DFT results

crystal & space group & system & functional & elastic strain energy [meV per atom] & average in-plane normal stress (+ tensile, − compressive) [GPa] \\
\hline
SnIn$_2$SrO$_6$ & R$\bar{3}$, No. 148 & (0001) in-plane biaxial strain of +1% & DFT (r2SCAN) & 2.651 & 2.933 \\